Calculated properties

Formula & Symmetry & Case & Functional & Remark & Result \\
\hline
Re4S5Se3 & Cm, No. 8 & - & r²SCAN+D3(BJ)-ATM & doubtful: the cells may differ in a second way, such as a distortion that only some of them made, so their differences needn't come from the stated change & electronic density of states near the Fermi level (within about 0.4 eV) 0.269 states/eV per atom \\
Zr3TiSe2Te6 & P2/m, No. 10 & - & HSE06+D3(BJ) & - & theoretical bandgap 0.00 eV \\
ZrTiZnN & P2/m, No. 10 & - & AM05 & doubtful: it includes the strain energy of another functional's geometry & ΔH_mix relative to Ti2ZnN (R-3m) and Zr2ZnN (R-3m) 55.36 meV per atom \\
GaB4As5 & Cm, No. 8 & - & PET-MAD-S 1.6 (machine-learned potential) & - & compression modulus 115 GPa \\
Ca2MgB2O6 & C2/m, No. 12 & - & PET-OMat-S (machine-learned potential) & without LO-TO splitting & ω_max(Γ) 1268 cm-1 \\
V3Ag & Pm-3n, No. 223 & - & r2SCAN & doubtful & polycrystalline longitudinal sound velocity 5.997 km s⁻¹; polycrystalline transverse sound velocity 3.138 km s⁻¹; elastic Debye temperature θD 430.7 K \\
rock-salt CaO & Fm-3m & +4.5% shear strain between [110] and [001] & PBEsol & - & E(ε) − E(0) 6.624 meV per atom; shearing stress (τ) 3.493 GPa \\
EuPdGe3 & I4mm, No. 107 & - & r2SCAN & - & magnetization M 1.36 μB per atom \\
K2CdZnF6 & Fm-3m, No. 225 & - & HSE06 & - & enthalpy of formation -2.63 eV/atom \\
GaSc2Al3N6 & P3m1, No. 156 & - & r2SCAN & - & electron band mass 0.51 m_e \\
ScIn2N3 & Imm2, No. 44 & - & AM05 & doubtful & mean clamped-ion dielectric constant 7.156; directionally averaged long-wavelength refractive index 2.675 \\
Ti3Co4Zn & R-3m & - & MACE-MPA-0 (machine-learned potential) & - & elastic stiffness c44 54.78 GPa; VRH Poisson's ratio 0.338; polycrystalline longitudinal sound velocity 5.993 km s⁻¹; polycrystalline transverse sound velocity 2.965 km s⁻¹; elastic Debye temperature θD 424.0 K \\
NaGeH3 & R3m, No. 160 & - & GW (G₀W₀@r²SCAN) & - & theoretical Eg (direct) 4.074 eV \\
Fe5Sn & Cmmm, No. 65 & - & PBEsol & - & cell volume per atom 12.4 A^3/atom \\
BaMnSO & P21/m & - & PBEsol & - & elastic Debye temperature θD 324.9 K \\
InAl3P3Sb & Pmm2, No. 25 & (001) in-plane biaxial strain of +3% & r²SCAN-L & - & E(ε) − E(0) 13.11 meV per atom; mean in-plane normal stress in the tension-positive convention 3.003 GPa \\